SrCo$_{2}$As$_{2}$O$_{8}$ (R-3)
functional: HSE06 hybrid DFT
sizes of the largest moments within atomic spheres (Co): 2.63 μB

In$_{2}$Ba$_{3}$Te$_{6}$ (C2/c)
functional: r²SCAN+rVV10
mean Bader basin volume (Ba): 30.5 Å³
mean Bader basin volume (In): 22.4 Å³
mean Bader basin volume (Te): 47.9 Å³

Mn$_{3}$Sr$_{2}$As$_{2}$O$_{2}$ (I4/mmm)
functional: r2SCAN meta-GGA
bulk modulus: 70 GPa

Cu$_{3}$YP$_{2}$ (C2/m)
functional: r2SCAN meta-GGA
states at the Fermi level: 0.12 per eV per atom

Zn$_{3}$Ba$_{5}$ (P4/mmm)
functional: r²SCAN+rVV10
states at the Fermi level per eV per atom of its element (Ba 5d): 1.16
states at the Fermi level per eV per atom of its element (Zn 3d): 0.008

delta-AlO$_{2}$H (Pmn2$_{1}$)
functional: r2SCAN meta-GGA
mean Bader basin volume (Al): 3.2 Å³
mean Bader basin volume (O): 12.0 Å³
mean Bader basin volume (H): 1.1 Å³

BaCoZn2Ga (P4/mmm)
functional: r2SCAN meta-GGA
remark: metallic, and in good metals electrons carry most of the heat
bulk over shear modulus: 1.63
longitudinal sound speed: 4.28 km/s
transverse sound speed: 2.48 km/s
mean sound speed: 2.75 km/s
Debye temperature: 297 K
minimum lattice thermal conductivity: 0.68 W/(m K)

ordered VW$_{2.5}$Mo$_{0.5}$ (Pbam)
functional: r2SCAN meta-GGA
reflectance (450 nm): 54 %
reflectance (550 nm): 55 %
reflectance (633 nm): 59 %
reflectance (650 nm): 59 %

TaRhMnO$_{6}$ (P4$_{2}$nm)
functional: r²SCAN+U
shear modulus: 102 GPa
Young's modulus: 270 GPa
Poisson ratio: 0.32
density: 7.62 g/cm³
hydrostatic bulk modulus: 245 GPa
universal anisotropy index: 2.4

PuCdCsS$_{3}$ (Cmcm)
functional: r²SCAN+rVV10
band centre from the valence band top (filled shells, Pu 5f): -0.74 eV
electrons per atom (filled shells, S 3p): 4.8
band centre from the valence band top (filled shells, S 3p): -2.96 eV

TiAmMnCaO$_{6}$ (Pc)
functional: r²SCAN+U
energy of formation: -3.06 eV/atom

ZnPdCaBa (R3m)
functional: r²SCAN+rVV10
mean Bader charge (Ba): 0.94 e
mean Bader charge (Ca): 0.91 e
mean Bader charge (Pd): -1.47 e
mean Bader charge (Zn): -0.38 e

K$_{3}$SeF$_{7}$ (P4/mbm)
functional: r²SCAN shifted to the HSE06 gap
refractive index at 589 nm (across c): 1.58
refractive index at 589 nm (along c): 1.59

Na4BeAlSi4O12Cl (I-4)
functional: r2SCAN meta-GGA
mean Bader charge (Na): 0.89 e
mean Bader charge (Be): 1.77 e
mean Bader charge (Al): 2.58 e
mean Bader charge (Si): 3.34 e
mean Bader charge (O): -1.70 e
mean Bader charge (Cl): -0.87 e

YCoB4 (I4/mmm)
functional: r2SCAN meta-GGA
nearest neighbours (B–B): 1.69 Å
nearest neighbours (Co–B): 2.07 Å
nearest neighbours (Y–B): 2.72 Å

CaCuIn6 (P4/mmm)
functional: r2SCAN meta-GGA
shear modulus: 16.2 GPa
Young's modulus: 43.8 GPa
Poisson ratio: 0.35
density: 6.55 g/cm³
hydrostatic bulk modulus: 49.7 GPa
universal anisotropy index: 0.40

C$_{9}$H$_{12}$O$_{5}$ (P-1)
functional: r²SCAN+rVV10
elastic constant (C24): 4.2 GPa
elastic constant (C25): 1.7 GPa
elastic constant (C26): 6.5 GPa
elastic constant (C34): 0.1 GPa
elastic constant (C35): -2.5 GPa
elastic constant (C36): -1.9 GPa

Pd3GaAs (Pmc21)
functional: r2SCAN meta-GGA
interband ε2 (0.5 eV): 60
interband ε2 (0.75 eV): 49
interband ε2 (1 eV): 37
interband ε2 (1.25 eV): 30
interband ε2 (1.5 eV): 24
interband ε2 (2 eV): 19

MnCu$_{3}$Li$_{3}$O$_{8}$ (R-3m)
functional: r2SCAN meta-GGA
nearest neighbours (Mn–O): 1.88 Å
nearest neighbours (Cu–O): 1.98 Å
nearest neighbours (Li–O): 2.11 Å

Rb2TlTeSe (P21/m)
functional: r²SCAN+rVV10
volume: 38.3 Å³/atom

CuRhSrSi$_{2}$ (I-4m2)
functional: r2SCAN meta-GGA
permittivity at 633 nm (ε1): -4.9
permittivity at 633 nm (ε2): 6.1

η-Co$_{3}$W$_{3}$C
functional: r2SCAN meta-GGA
states at the Fermi level: 0.75 per eV per atom

Zn$_{2}$Ba$_{2}$B$_{6}$O$_{13}$ (P-1)
functional: r²SCAN+SOC
valence spin splitting: 0.00 meV
valence spin splitting coefficient α: 0.00 eV Å
conduction spin splitting: 0.00 meV
conduction spin splitting coefficient α: 0.00 eV Å

In$_{3}$PdLa$_{2}$CaGe$_{2}$ (Amm2)
functional: r2SCAN meta-GGA
shear modulus: 39.2 GPa
Young's modulus: 98.4 GPa
Poisson ratio: 0.26
density: 6.89 g/cm³
hydrostatic bulk modulus: 66.8 GPa
universal anisotropy index: 0.40